DFT results

PET-OMat-S (machine-learned potential) predicts that AuCu2AsS4 [P-42m] has a bulk modulus of 70 GPa. PET-OMat-S (machine-learned potential) gives niobium monocarbide (NbC) [F$\bar{4}$3m] (+1.5% strain along the [111] axis, no transverse cell relaxation) an energy difference ΔE with respect to the unstrained lattice of 2.856 meV/atom and a uniaxial stress σ (positive in tension) of 4.146 GPa. r²SCAN predicts that potassium phosphide (K$_3$P) [P6$_3$/mmc] has a calculated E$_g$ (direct) of 0.866 eV. r²SCAN predicts that GeSi$_3$ [P2$_1$/m] (P = 3 GPa) has a volume of 20.2 Å^3/atom.